cubic CdNi4Yb (F-43m) | HSE06 | calculated E_gap: 0.00 eV
tetragonal BaTe3 (P-42_1m) | PBE0 (remark: doubtful: the result may owe much to the strain of another method's geometry) | calculated E_gap: 1.93 eV
monoclinic BrClH2K4 (P2/m), at 6 GPa | TASK | calculated E_gap: 6.70 eV
rhombohedral ordered MgS0.5Se0.5 (R-3m), -1% biaxial strain in the (0001) plane | HSE06 | calculated E_gap: 2.84 eV
tetragonal CGaMn4 (I422) | r2SCAN (remark: not the ground state; doubtful) | calculated E_gap: 0.00 eV
monoclinic Co3Ni5 (P2/m) | PBEsol+SOC | calculated E_gap: 0.00 eV
trigonal Mg3P2 (P-3m1) | LDA | calculated E_gap: 1.06 eV [experiment: Mg3P2 (Ia-3): band gap 1.6 eV (approximate value)]
tetragonal FH2Tl3 (I4/mmm) | HSE06 (remark: doubtful: it relaxed to a cell whose proportions differ from the given one's by over 8%) | calculated E_gap: 0.80 eV
hexagonal CuLa3Se7Sn (P6_3) | r2SCAN | calculated E_gap: 1.59 eV
trigonal CaMg2Sb2 (P-3m1), +2% biaxial strain in the (0001) plane | HSE06@PBE | calculated E_gap: 1.09 eV
BiSeO (I4/mmm) | BEEF-vdW | calculated E_gap: 0.38 eV
tetragonal MoNi (P4/nmm), on the lattice of TaNi | HISS | calculated E_gap: 0.00 eV
tetragonal NPtSc2Ti (P4/mmm) | r2SCAN | calculated E_gap: 0.00 eV
β-O2Pb, +2.4% biaxial strain in the (100) plane | HSE12s | calculated E_gap: 0.30 eV [experiment: unstrained O2Pb (β, P42/mnm): optical gap 1.7 eV]
Na4BrF3 (Pm-3m) | HSE06 | calculated E_gap: 6.85 eV
monoclinic AlLi2S3SeY (Pm) | M06-HF | calculated E_gap: 6.81 eV
rhombohedral Ca2IO6Sc (R3) | HSE06 | calculated E_gap: 3.87 eV
NbO (Pm-3m), +1% uniaxial strain along [111] | HSE06 | calculated E_gap: 0.00 eV [experiment: unstrained NbO (NaCl type, Pm-3m): band gap 0 eV (a metal, no gap)]
monoclinic Au4H4S3Se (Cm), -0.8% biaxial strain in the (100) plane | rVV10 | calculated E_gap: 1.56 eV
BaIrNiCu (R3m), +1.6% biaxial strain in the (0001) plane, other dimensions held | HISS | calculated E_gap: 0.00 eV
rhombohedral Br6GaRb2Sc (R-3) | HSE06 | calculated E_gap: 3.71 eV
rhombohedral Ir3Y2Zn (R-3m) | r2SCAN+SOC | calculated E_gap: 0.00 eV
tetragonal At2Mg (P4_2/nmc) | RS-DDH | calculated E_gap: 3.84 eV
monoclinic NbW (P2_1/m) | HSE06 | calculated E_gap: 0.00 eV
tetragonal Al2GaP3 (I-4m2), +1.2% uniaxial strain along [001] | GLLB-SC | calculated E_gap: 2.66 eV
tetragonal OSeZr (P4/nmm) | HSE06 | calculated E_gap: 1.32 eV
orthorhombic AsCs2PSi (Ima2) | r2SCAN | calculated E_gap: 1.52 eV
zinc-blende AlAs (F-43m), -0.75% biaxial strain in the (001) plane | DD-RSH-CAM | calculated E_gap: 2.09 eV [experiment: unstrained AlAs (zincblende, F-43m): band gap 2.13 eV (300 K, indirect)]
monoclinic Ga2MgSe2Te2 (C2), +1% biaxial strain in the (100) plane | r2SCAN | calculated E_gap: 1.93 eV
rhombohedral AgAsBa2 (R-3m), on the lattice of Ba2AgP | PBEsol | calculated E_gap: 0.47 eV
tetragonal Al4As4BiGa (I-4m2) | M08-SO | calculated E_gap: 2.83 eV
rhombohedral As2AuK5 (R-3m), on the lattice of K5AuP2 | PBEsol | calculated E_gap: 1.04 eV